{"formula": "monoclinic Ta2Fe2MoNi", "sg": "C2/m", "xc": "PBEsol", "energy of mixing from Ta2Fe3Ni and Ta2Mo3Ni in the R-3m structure [meV/atom]": 15.85, "Poisson's ratio (Hill average)": 0.311, "longitudinal speed of sound in a polycrystal [km/s]": 5.565, "transverse speed of sound in a polycrystal [km/s]": 2.914, "elastic Debye temperature [K]": 408.3}